Computed values

gas-phase reaction Nb(O)Et3 → Nb(O)Et2 + Et by a collision-limit estimate on ωB97M(2)//PBE0-D3(BJ) (remark: not checked against measurements) -> log₁₀ of the upper-bound high-pressure-limit rate coefficient in s⁻¹ at 200 °C -10.5, log₁₀ of the upper-bound high-pressure-limit rate coefficient in s⁻¹ at 300 °C -5.4, log₁₀ of the upper-bound high-pressure-limit rate coefficient in s⁻¹ at 400 °C -1.8
gas-phase dissociative electron attachment e⁻ + In(OEt) → In⁻ + OEt by CCSD(T)//ωB97X-D3(BJ) (remark: not checked against measurements; an atom's spin-orbit lowering may be too small; a structure keeps a stray imaginary mode) -> thermodynamic threshold (T = 0 K) 3.17 eV
Pt (space group Fm-3m) by PBEsol (remark: not checked against measurements) -> ballistic conductance per cross-sectional area of the bulk crystal for [1-10] transport at 300 K 2.14 ×10¹⁵ S/m²
dangling bond on an N atom bonded to three Ga, near the Al2O3–Al0.25Ga0.75N(0001) interface, 1.0 Å into the Al0.25Ga0.75N from interface 2, the N face, (000-1), of Al0.25Ga0.75N against Al2O3, total charge 0, reaction: N• + H2 → N-H + H by RPBE (remark: one path at one site in one model; the start was held apart, and is no minimum; not checked against measurements) -> ΔEIS vs. DB⁰ + H2(g) 0.97 eV
gas-phase adduct of RhCl(CO) with HI preceding oxidative addition to form RhHClI(CO), 2S+1 = 3 by PBE0-D3(BJ)//ωB97X-D3(BJ) (remark: not checked against measurements) -> ΔH(298 K) relative to separated reactants -50.1 kJ/mol
a free-standing (110) film of 6 cation layers cut from tetragonal (P42/nmc) ZrO2, indexed on a 3.6 × 3.6 × 5.2 Å cell, with 2 HF taken up on each face per 26 Å² cell by LDA on r2SCAN+rVV10 geometries (remark: not checked against measurements; sensitive to the arrangement of H) -> absolute electrostatic potential energy difference between the vacuum regions on either side of the slab 0.00 eV
gaseous CuCp(NH3), name: ammine(cyclopentadienyl)copper by r2SCAN-D4//ωB97X-D3(BJ) (remark: not checked against measurements) -> first vertical ionization energy 6.61 eV, IP_ad 6.51 eV
layer of atomic N on the Ir(111) surface, 5.2 nitrogen atoms per square nanometer by BEEF-vdW on rescaled rev-vdW-DF2 geometries (remark: the same calculation in rev-vdW-DF2 missed its lab check on pure metals; metastable, as a structure with two adatoms bonded lies lower) -> mean adsorption energy per N atom (N taken from gaseous NH3 minus 3/2 H2, negative if exothermic) 0.89 eV
Cu (space group Fm-3m), adsorbed atomic F on the (111) surface, unreconstructed, with the B step (close-packed, with a triangular microfacet), on the vicinal (332) surface with terraces 11.7 Å wide, one F per 7.6 Å of step by PBEsol (remark: not checked against measurements) -> terrace-to-step segregation energy (lowest-energy site on each, positive for enrichment at steps) 0.32 eV, step energy change Δβ per unit length (F moved from terrace to step) -42 meV/Å, log₁₀(θ_step/θ_terrace) for the most favorable step and terrace sites in the dilute Boltzmann limit at 25 °C 5.4, log₁₀(θ_step/θ_terrace) for the most favorable step and terrace sites in the dilute Boltzmann limit at 200 °C 3.4, log₁₀(θ_step/θ_terrace) for the most favorable step and terrace sites in the dilute Boltzmann limit at 400 °C 2.4
HfZrO4 (space group Pc), point defect V_{Hf}, polar orthorhombic phase, Hf and Zr in alternate (001) planes, charge -1, spin 1/2, about C1 symmetry, nucleus: Zr with 7 O at 2.07 to 2.42 Å, 3.26 Å from the atom with the most spin by HSE06 (remark: the state is in doubt; the isotropic part is numerically unsure by about 3 MHz; the isotropic part lacks core polarization) -> isotropic component of the ⁹¹Zr hyperfine tensor 3.34 MHz
a-Al2O3 with F coverage of 7.2 nm⁻², Cl atom (bonded to Ta, and to Al of the surface; Cl-Ta 2.62 Å, Cl-surface Al 2.19 Å) of intact adsorbed TaCl5, at a coverage of 0.90/nm² by r2SCAN on r2SCAN+rVV10 geometries (remark: one small patch, and a learned potential made the glass; the surface is metastable, as it has a lower form; a bond of the surface opens) -> atoms-in-molecules (AIM) charge on Cl in the ground state -0.74 e, Bader charge on core-ionised Cl, counting the hole's positive charge -0.02 e, adsorbate Bader electron gain in the core-hole state (overstates charge transfer) 0.14
amorphous In-Ga-Zn oxide (In:Ga:Zn = 2:1:3), O atom (neighbours In at 2.05 Å (which has 5 O), In at 2.07 Å (5 O), In at 2.23 Å (6 O); 2.62 Å from the defect) at an O vacancy (charge +1; the missing O was bonded to 3 In and 1 Zn; nearest metals Zn at 1.9 Å, In at 2.1 Å, In at 2.6 Å, In at 2.6 Å and In at 3.2 Å) by LAK on r2SCAN geometries (remark: a learned potential made the glass; it may ionize in a larger cell; this form is never the stable one in HSE06) -> s-like net spin within the atom's PAW radius 0.003 electrons, on-site p spin magnetisation within the PAW radius 0.069 electrons
F-43m InP host with bismuth incorporated at 1.56% of the phosphorus lattice positions (3.1×10²⁰ cm⁻³), periodic dopant array, charge state q = 0, cell fixed to the undoped r2SCAN+rVV10 lattice, no SOC by TASK on r2SCAN geometries (remark: not checked against measurements) -> no. of free carriers per dopant (host conduction or valence band) 0.00
hydroxylated monoclinic HfO2(-111) surface (2.3 terminal OH/nm², 2.3 bridging OH/nm²), N atom (bonded to 2 C, and to Hf of the surface) of intact adsorbed pyridine, at a coverage of 0.76/nm² by r2SCAN on r2SCAN+rVV10 geometries -> atoms-in-molecules (AIM) charge on N in the ground state -1.36 e, Bader charge on core-ionised N, counting the hole's positive charge -1.21 e, adsorbate Bader electron gain in the core-hole state (overstates charge transfer) 0.15
loss of F⁻ from InFI2 on gas-phase electron attachment to leave neutral InI2 by ωB97M-V//ωB97X-D3(BJ) (remark: not checked against measurements) -> thermodynamic threshold (T = 0 K) 1.13 eV
Co(OH)2 + O⁺ dissociation channel of the isolated, rearranged CoO(OH)2⁺ ion by ωB97M-V//ωB97X-D3(BJ) (remark: not checked against measurements; unsure, as CCSD(T) disagrees; spin-contaminated) -> dissociation energy at 0 K 6.29 eV